formula, symmetry, method, result
BaCuZn4, C2/m, r2SCAN, Ba 5p PDOS per atom integrated over occupied states 6.0; barycentre of the filled part of the Ba 5p band referenced to the Fermi energy -14.01 eV; Cu 3d PDOS per atom integrated over occupied states 9.8; barycentre of the filled part of the Cu 3d band referenced to the Fermi energy -3.31 eV; Zn 3d PDOS per atom integrated over occupied states 10; barycentre of the filled part of the Zn 3d band referenced to the Fermi energy -7.49 eV
CaAl2Ge2, P63/mmc, r2SCAN, bulk modulus B0 63 GPa